First-principles data

With DFT-LDA, we obtain for Ta-site Cd in Cu3Au-type TaIr3 (1 in 8) a density of states within about 0.4 eV of the Fermi level of 0.559 states/eV per atom.
Calculations on Ba2SnSiS6 in C2 with r²SCAN yield a mean electron effective mass of 0.72 electron masses.
With r²SCAN, we obtain for Y-site Sc in La2Y2Lu2O9 in P-3m1 (1 in 6) a substitution energy of 0.57 eV.
With HSE, we obtain for Ti-site Bi (7-fold site) in Ti5Se4 in I4/m (6.67% Bi) a density of states within about 0.4 eV of the Fermi level of 0.445 states/eV per atom.
Calculations on Ca4N2BrI in R-3m with HSE yield a calculated band gap of 3.42 eV.
Calculations on a neutral Cr vacancy in RbLiCrO4 in P31c (42-atom cell) with r²SCAN yield a net spin moment of the cell of 6 μB and a largest spin moment on one atom of 1.435 μB.
Calculations on CaAgAs in P-62m with DFT-LDA yield a formation energy of -0.87 eV per atom.
With HSE, we obtain for the (100) surface of Fe4Pt4Ni in I4/mmm (8.1 Å film) (remark: doubtful: the run may have ended in a false, metastable or unconverged electronic or spin state) a density of states within about 0.2 eV of the Fermi level of 0.430 states/eV per atom, a spin polarisation near the Fermi level of -39.40 % and a largest spin moment on one atom of 3.434 μB.
Calculations on a neutral As vacancy (next to 4 Al) in Ga3Al2As3Sb2 in Imm2 (30-atom cell) with r²SCAN yield a mean outward shift of the defect site's first shell of neighbours of -0.138 Å and a largest shift of a host atom of 0.891 Å.
Calculations on the (11-20) surface of KLiHgF6 in P312 (5.4 Å film) with r²SCAN yield a mean distance to the nearest neighbour of 1.974 Å, a distance between the film's outermost nuclei of 4.822 Å and a shortest distance between two atoms of 1.786 Å.
Calculations on an IrCu(010) slab in C2/m (8.0 Å film) with GGA-PBEsol yield a surface energy of 2.35 J/m².
Calculations on a MgY2Te4(010) slab in C2/m (10.6 Å film) with DFT-LDA yield an electron affinity of 4.18 eV.
Calculations on CaMgPd2Si2 in P-3m1 with HLE17 yield a density of states within about 0.4 eV of the Fermi level of 0.420 states/eV per atom.
With DFT-LDA, we obtain for a CoNi5(110) slab in P4/mmm (6.9 Å film) (remark: doubtful: it includes the strain energy of another functional's geometry) a surface energy of 2.89 J/m².
Calculations on Ba4Sb3As in P1 with r²SCAN yield a mean distance from As to its nearest neighbour of 2.701 Å.
Calculations on La-site Ba (next to 4 Pd and 8 Si) in La2PdSi3 in Fmmm (1 in 8) with SCAN+rVV10 yield a density of states within about 0.4 eV of the Fermi level of 0.417 states/eV per atom.
Calculations on Sc-site Y (site 3 of 3) in ordered Sc0.75In0.25N in Cmmm (1 in 12) with GGA-PBEsol yield a substitution energy of 0.65 eV.
With SOGGA, we obtain for Sb substituting for As in Cu3AsS2Se2 in Fmm2 (1 in 4) (remark: doubtful: it includes the strain energy of another functional's geometry) a substitution energy of -0.14 eV.
Calculations on Al2Mo4W in R3m with GGA-PBEsol yield a volume of 15.2 Å³ per atom.
With optB88-vdW, we obtain for a sheet of HfTaS2Se2 in Cm (1 layer) a cleavage energy of 0.47 J/m².
Calculations on the (100) surface of TiSi2C3 in Imm2 (9.4 Å film) with HSE yield a calculated smallest direct gap of 1.761 eV.
With HSE, we obtain for a BaAl2Te4(101) slab in P4/nbm (5.2 Å film) a calculated band gap of 2.84 eV.
With DFT-LDA, we obtain for a Nb2MnPd(110) slab in P4/mmm (8.1 Å film) a density of states within about 0.2 eV of the Fermi level of 0.887 states/eV per atom.
Calculations on TaV2Mn3 in P4/mmm with GGA-PBEsol yield a bulk modulus of 258 GPa.